{"formula": "BaCu2As2", "sg": "I4/mmm", "case": "wavelength: 555, thickness: 10", "xc": "PBEsol, for the best-conducting or the mean polarisation", "remark": "above a zero of ε1 at 1.35 eV that is too damped to count", "energy of the lowest plasmon for the best-conducting or the mean polarisation [eV]": 12.42}
{"formula": "ZnLi4Si2", "sg": "R-3m", "case": "wavelength: 633, thickness: 10", "xc": "r2SCAN+rVV10, for the best-conducting or the mean polarisation", "energy of the lowest plasmon for the best-conducting or the mean polarisation [eV]": 0.86}
{"formula": "Hg3Mg4P2", "sg": "P-3m1", "case": "wavelength: 532, thickness: 10", "xc": "PBEsol, for the best-conducting or the mean polarisation", "energy of the lowest plasmon for the best-conducting or the mean polarisation [eV]": 12.21}
{"formula": "GaZn3Mg2", "sg": "P63/mmc", "xc": "r2SCAN, for the best-conducting or the mean polarisation", "energy of the lowest plasmon for the best-conducting or the mean polarisation [eV]": 12.83}
{"formula": "AlPd2Y", "sg": "Fm-3m", "xc": "r2SCAN, for the best-conducting or the mean polarisation", "energy of the lowest plasmon for the best-conducting or the mean polarisation [eV]": 12.88}
{"formula": "K3RhAs", "sg": "P4/nmm", "case": "wavelength: 633, thickness: 10", "xc": "PBEsol, for the best-conducting or the mean polarisation", "energy of the lowest plasmon for the best-conducting or the mean polarisation [eV]": 4.85}
{"formula": "PtMoMg", "sg": "F-43m", "case": "wavelength: 633, thickness: 10", "xc": "PBE, for the best-conducting or the mean polarisation", "energy of the lowest plasmon for the best-conducting or the mean polarisation [eV]": 14.11}
{"formula": "Li8OF3", "sg": "R-3m", "case": "wavelength: 633, thickness: 10", "xc": "PBE, for the best-conducting or the mean polarisation", "energy of the lowest plasmon for the best-conducting or the mean polarisation [eV]": 3.36}
{"formula": "ZnBaGeF", "sg": "P4/nmm", "xc": "r2SCAN+rVV10, for the best-conducting or the mean polarisation", "energy of the lowest plasmon for the best-conducting or the mean polarisation [eV]": 1.43}
{"formula": "LuSi2", "sg": "Cmcm", "xc": "r2SCAN, for the best-conducting or the mean polarisation", "remark": "above a zero of ε1 at 1.83 eV that is too damped to count", "energy of the lowest plasmon for the best-conducting or the mean polarisation [eV]": 16.79}
{"formula": "ordered LiMg0.5Cd0.5", "sg": "F-43m", "xc": "r2SCAN, for the best-conducting or the mean polarisation", "energy of the lowest plasmon for the best-conducting or the mean polarisation [eV]": 2.20}
{"formula": "ordered Ba0.5Sr0.5Al4", "sg": "P4/mmm", "xc": "r2SCAN, for the best-conducting or the mean polarisation", "energy of the lowest plasmon for the best-conducting or the mean polarisation [eV]": 12.33}
{"formula": "ordered Sr0.5Ca0.5Hg", "sg": "Fm-3m", "xc": "r2SCAN, for the best-conducting or the mean polarisation", "energy of the lowest plasmon for the best-conducting or the mean polarisation [eV]": 3.98}
{"formula": "full-Heusler SnNi2Lu", "xc": "r2SCAN, for the best-conducting or the mean polarisation", "energy of the lowest plasmon for the best-conducting or the mean polarisation [eV]": 14.86}
{"formula": "IrOBr2", "sg": "Immm", "xc": "r2SCAN, for the best-conducting or the mean polarisation", "energy of the lowest plasmon for the best-conducting or the mean polarisation [eV]": 3.23}
{"formula": "IrYP", "sg": "Pnma", "xc": "r2SCAN, for the best-conducting or the mean polarisation", "remark": "above a zero of ε1 at 0.71 eV that is too damped to count", "energy of the lowest plasmon for the best-conducting or the mean polarisation [eV]": 18.85}